Computed values

crystal	symmetry	system	theory	mean electron effective mass [m_e]
Al2 Se4 Zn1	I-42m	-	LDA	0.16
Fe1 Ga3	P42/mnm	biaxial ε∥ = -1.2%, (001) plane	LDA	0.87
ordered Ge0.5Si0.5O2	P-421m	biaxial ε∥ = -1%, (001) plane	PBEsol	0.35
ordered Zn0.5Cd0.5Ga0.5Al1.5O4	R3m	biaxial ε∥ = -0.75%, (0001) plane	PBEsol	0.30